thermal ALD of PtSi on Si-terminated PtSi(011) (axes b < a < c) from Pt(acac)2, then Si3H8, doses: 10 Pa for 2 s then 100 Pa for 10 s, with 5 s purges, acac: acetylacetonate; a mean-field microkinetic model on rev-vdW-DF2 (worse than guessing on published processes) (remark: this model missed its lab check; the model has no sink for the precursor's carbon, so any that stays limits growth; saturation is unsure, as dense layers rebuild the surface; no growth of PtSi, with solid SiO2 favoured; that may be false, as this functional puts deposition too far uphill); net Pt growth per cycle (400 °C) 0.00 atoms/nm²; net Si growth per cycle (400 °C) 0.00 atoms/nm²